1. Na₂PtIn (space group F-43m): DFT-PBE mass per unit volume 7.25 g cm⁻³, ΔE vs. competing phases 13 meV/atom, cohesion energy 2.74 eV atom⁻¹, total DOS at the Fermi energy 0.44 per eV per atom
2. CsLiCdSe₂ (space group I-4m2): r²SCAN+rVV10 mass per unit volume 4.88 g cm⁻³, ΔE vs. competing phases -44 meV/atom, cohesion energy 3.08 eV atom⁻¹
3. Nb₂CAs MAX phase: r²SCAN+rVV10 mass per unit volume 7.93 g cm⁻³, ΔE vs. competing phases -7 meV/atom, cohesion energy 6.86 eV atom⁻¹, total DOS at the Fermi energy 0.33 per eV per atom; vs experimental value: density 8.05 g/cm³
4. RhSiP₃ (space group P2₁): DFT-r2SCAN mass per unit volume 4.66 g cm⁻³, cohesion energy 4.49 eV atom⁻¹, total DOS at the Fermi energy 0.265 per eV per atom
5. LiBaAgSe2 (space group P3m1): r²SCAN+rVV10 mass per unit volume 5.28 g cm⁻³, ΔE vs. competing phases 24 meV/atom, cohesion energy 3.89 eV atom⁻¹
6. Nb2Ga7C (space group R-3m): DFT-PBEsol mass per unit volume 7.02 g cm⁻³, total DOS at the Fermi energy 0.34 per eV per atom
7. Na₂GeO₃ (space group Ama2): r²SCAN+rVV10 mass per unit volume 2.75 g cm⁻³, cohesion energy 4.30 eV atom⁻¹; vs experimental value: Na2GeO3 (orthorhombic, Cmc21): density 3.31 g/cm³
8. TbHg (space group Pm-3m): DFT-r2SCAN mass per unit volume 11.72 g cm⁻³, ΔE vs. competing phases -48 meV/atom, total DOS at the Fermi energy 0.79 per eV per atom